Q: What does DFT (PBEsol) give for the point defect v(Se)^{0} (site 1 of 3) in a sheet of Hf3TiS5Se3 (36-atom supercell) (remark: doubtful)?
A: The electron work function is 5.11 eV.

Q: What does HSE06 hybrid DFT give for a (100)-oriented Ta4Nb5 surface in I4/mmm (4.9 Å thick film)?
A: The electron work function is 3.64 eV.